DFT results

Q: What does r2SCAN give for Ni(IO<sub>3</sub>)<sub>2</sub> in P3, no. 143?
A: The mass density is 5.32 g/cm3, the formation energy with respect to competing phases is 22 meV atom⁻¹ and the crystal binding energy relative to isolated atoms is 3.19 eV per atom.
As measured, Ni(IO3)2 (phase not stated) has a density of 5.07 g/cm³ (298 K).

Q: What does r2SCAN give for CsSnP in P6<sub>3</sub>mc, no. 186?
A: The mass density is 4.62 g/cm3, the formation energy with respect to competing phases is 36 meV atom⁻¹ and the crystal binding energy relative to isolated atoms is 2.86 eV per atom.

Q: What does r2SCAN give for SrCaCdF<sub>6</sub> in P-3m1, no. 164?
A: The mass density is 4.61 g/cm3, the formation energy with respect to competing phases is 16 meV atom⁻¹ and the crystal binding energy relative to isolated atoms is 4.76 eV per atom.

Q: What does r2SCAN give for HfMo<sub>2</sub> in Fd-3m, no. 227?
A: The mass density is 11.43 g/cm3, the formation energy with respect to competing phases is -117 meV atom⁻¹, the crystal binding energy relative to isolated atoms is 6.04 eV per atom and the electronic density of states at the Fermi level N(E<sub>F</sub>) is 0.47 per eV per atom.
Experimentally, HfMo2 (phase not stated) has a density of 11.5 g/cm³ (approximate).

Q: What does r2SCAN give for YZnPO in R-3m, no. 166?
A: The mass density is 5.09 g/cm3, the formation energy with respect to competing phases is -39 meV atom⁻¹ and the crystal binding energy relative to isolated atoms is 5.04 eV per atom.

Q: What does r2SCAN give for V<sub>2</sub>W<sub>4</sub>O<sub>17</sub> in P-1, no. 2?
A: The mass density is 5.16 g/cm3 and the crystal binding energy relative to isolated atoms is 6.22 eV per atom.

Task: estimate the r2SCAN result for Li<sub>5</sub>CoIr<sub>3</sub> in P-62m, no. 189.
Answer: mass density 10.43 g/cm3, formation energy with respect to competing phases 280 meV atom⁻¹, crystal binding energy relative to isolated atoms 3.76 eV per atom and electronic density of states at the Fermi level N(E<sub>F</sub>) 0.44 per eV per atom

Task: estimate the r2SCAN result for Ti<sub>3</sub>Ta<sub>3</sub>C<sub>5</sub> in Cm, no. 8.
Answer: mass density 9.73 g/cm3, formation energy with respect to competing phases -6 meV atom⁻¹, crystal binding energy relative to isolated atoms 7.82 eV per atom and electronic density of states at the Fermi level N(E<sub>F</sub>) 0.35 per eV per atom